DFT results

Zn2GaSbSe2 in Imm2, donors: 5, acceptors: 5, bias: 0.3 by Kwant, on bands from HSE06 with spin-orbit coupling => tunnelling current at a reverse bias of 0.3 V 4.6 log₁₀ of A/cm², tunnelling resistance at zero bias -4.6 log₁₀ of Ω cm², peak forward tunnelling current 3.1 log₁₀ of A/cm²
Ag3CuBe2Si2Se8 in #81, donors: 10, acceptors: 10, bias: 0.3 by Kwant, on bands from HSE06 with spin-orbit coupling => tunnelling current at a reverse bias of 0.3 V 2.5 log₁₀ of A/cm², tunnelling resistance at zero bias -2.3 log₁₀ of Ω cm², peak forward tunnelling current 0.8 log₁₀ of A/cm²